formula, space group, system, functional, remark, result
zinc-blende InP, F-43m, "Er on In's site, with the pure elements as reservoirs", HSE, the guest's 4f shell is frozen; not checked against measurements, formation energy with Fermi level in mid gap -1.33 eV; most stable charge with Fermi level in mid gap 0.00 e; formation energy with Fermi level at valence band top (charge 0) -1.33 eV
monoclinic HfO2, P21/c, "interstitial Li, with the pure elements as reservoirs", r2SCAN with HSE06 band edges, a lower state may be missing; not checked against measurements, formation energy with Fermi level in mid gap -0.93 eV; most stable charge with Fermi level in mid gap 1 e
ZnInGaO4, R3m, "Cr on Ga's site, with the pure elements as reservoirs", r2SCAN with HSE06 band edges, not checked against measurements, formation energy with Fermi level in mid gap -0.31 eV; most stable charge with Fermi level in mid gap 1 e
GeSi₃, P4̄m2, "Ru_{Si} center, an ordered alloy, on the 1c site with 4 Si neighbours at a mean 2.36 Å, with the pure elements as reservoirs", HSE, a hybrid suits this metal reservoir poorly; not checked against measurements, formation energy with Fermi level in mid gap 0.81 eV; most stable charge with Fermi level in mid gap 0.00 e; formation energy with Fermi level at valence band top (charge 0) 0.81 eV
3C-silicon carbide, -, "Nb_{Si} center, with the pure elements as reservoirs", r2SCAN with HSE06 band edges, not checked against measurements, formation energy with Fermi level in mid gap 2.20 eV; most stable charge with Fermi level in mid gap 1 e
anatase TiO2, I41/amd, "Br on O's site, with the pure elements as reservoirs", HSE, not checked against measurements, formation energy with Fermi level in mid gap 3.52 eV; most stable charge with Fermi level in mid gap 1 e; formation energy with Fermi level at valence band top (charge +5) -4.40 eV; formation energy with Fermi level at valence band top (charge +3) -1.62 eV; formation energy with Fermi level at valence band top (charge +1) 1.68 eV
cubic perovskite strontium titanium oxide, -, "Mg_{Sr} center, with the pure elements as reservoirs", r2SCAN with HSE06 band edges, not checked against measurements, formation energy with Fermi level in mid gap 2.51 eV; most stable charge with Fermi level in mid gap 0.00 e
tetragonal zirconium oxide, -, "Pdᵢ center, with the pure elements as reservoirs", r2SCAN with HSE06 band edges, a lower state may be missing; not checked against measurements, formation energy with Fermi level in mid gap 4.88 eV; most stable charge with Fermi level in mid gap 2 e
ceria (cerium(IV) oxide), Fm3̄m, "Na_{Ce} center, with the pure elements as reservoirs", HSE, a hybrid suits this metal reservoir poorly; not checked against measurements, formation energy with Fermi level in mid gap 10.60 eV; most stable charge with Fermi level in mid gap -3 e; formation energy with Fermi level at valence band top (charge +1) 10.61 eV; formation energy with Fermi level at valence band top (charge 0) 11.30 eV; formation energy with Fermi level at valence band top (charge -3) 16.04 eV
zinc(II) oxide (ZnO), -, "Liᵢ center, with the pure elements as reservoirs", rev-vdW-DF2 with HSE06 band edges, a lower state may be missing; not checked against measurements, formation energy with Fermi level in mid gap -1.65 eV; most stable charge with Fermi level in mid gap 1 e
zinc-blende GaAs, F-43m, "Mn on Ga's site, with the pure elements as reservoirs", HSE, a hybrid suits this metal reservoir poorly; not checked against measurements, formation energy with Fermi level in mid gap 0.04 eV; most stable charge with Fermi level in mid gap -1 e; formation energy with Fermi level at valence band top (charge 0) 0.50 eV; formation energy with Fermi level at valence band top (charge -1) 0.72 eV
cassiterite (stannic oxide), -, "Ni_{Sn} center, with the pure elements as reservoirs", HSE, a hybrid suits this metal reservoir poorly; not checked against measurements, formation energy with Fermi level in mid gap 4.39 eV; most stable charge with Fermi level in mid gap -1 e; formation energy with Fermi level at valence band top (charge +2) 3.88 eV; formation energy with Fermi level at valence band top (charge +1) 4.18 eV; formation energy with Fermi level at valence band top (charge 0) 4.57 eV; formation energy with Fermi level at valence band top (charge -1) 5.83 eV